Computed values

When a Zn atom (bonded to 4 O; 2.62 Å from the defect) at an O vacancy holding one H (charge +1; as H on metal; the missing O was bonded to 1 In and 2 Zn; nearest metals Zn at 1.8 Å, In at 2.0 Å, Zn at 2.6 Å, Zn at 3.4 Å and Zn at 3.4 Å) in amorphous 2:1:3 indium-gallium-zinc oxide is calculated with DFT (r2SCAN) (remark: such values missed their lab check; a learned potential made the glass), the QCC C_Q for Zn-67 is 26.7 MHz and the quadrupolar asymmetry parameter ηQ is 0.83.
When a Zn atom (neighbours O at 1.93, 1.98 and 2.04 Å; H at 1.70 Å; nearest metal In at 2.88 Å; 1.7 Å from the defect) at an O vacancy holding one H (charge -1; as H on metal; the missing O was bonded to 2 In, 1 Ga and 1 Zn; nearest metals In at 1.7 Å, Zn at 2.2 Å, Ga at 2.3 Å, In at 3.1 Å and Ga at 3.4 Å) in amorphous 2:3:1 indium-gallium-zinc oxide is calculated with DFT (r2SCAN) (remark: such values missed their lab check; a learned potential made the glass; it may ionize in a larger cell; metals trap two of the electrons, and in HSE06 such forms are almost never as stable as charge +1), the QCC C_Q for Zn-67 is -17.7 MHz and the quadrupolar asymmetry parameter ηQ is 0.82.
We ran LAK on r²SCAN geometries on a Zn atom (bonded to 4 O; 2.52 Å from the defect) at an O vacancy (charge +2; the missing O was bonded to 2 In and 2 Zn; nearest metals In at 2.4 Å, Zn at 2.5 Å, Zn at 2.7 Å, In at 2.8 Å and Zn at 2.9 Å) in amorphous In-Zn oxide (In:Zn = 1:2) (remark: such values missed their lab check; a learned potential made the glass; includes a lasting rearrangement of the glass; the sign means little, as η is near 1) and found that its QCC C_Q for Zn-67 is -27.9 MHz.
When a Zn atom (bonded to 4 O; 3.93 Å from the defect) at interstitial H (charge -1; as a hydroxyl; nearest metals Ga at 2.5 Å, In at 2.7 Å, In at 3.0 Å, Ga at 3.1 Å and Zn at 3.1 Å) in amorphous 1:2:1 indium-gallium-zinc oxide is calculated with DFT (r2SCAN) (remark: such values missed their lab check; a learned potential made the glass; it may ionize in a larger cell; metals trap two of the electrons, and in HSE06 such forms are almost never as stable as charge +1; the sign means little, as η is near 1), the QCC C_Q for Zn-67 is -19.7 MHz and the quadrupolar asymmetry parameter ηQ is 0.90.